a-HfO₂ substrate with 6.7 OH per nm² after the Ru(DMBD)(CO)₃ precursor has reacted to give surface-bound Ru(DMBD)(CO)₂ and free CO, reaction Ru(dmbd)(CO)2* + H2 → RuH(CO)2(dmbd·H)*, supercell area 1.19 nm², p_gas = 10 Pa; transition-state theory on HSE06-D3(BJ)//r2SCAN+rVV10 (remark: not checked against measurements; one patch of a glass that a learned potential made; the precursor's own reaction is doubtful); log10 of the net rate per site in s⁻¹, ignoring competing reactions (150 °C): -15.6; log10 of the net rate per site in s⁻¹, ignoring competing reactions (250 °C): -12.1; log10 of the net rate per site in s⁻¹, ignoring competing reactions (350 °C): -9.8; log10 of the net rate per site in s⁻¹, ignoring competing reactions (450 °C): -8.2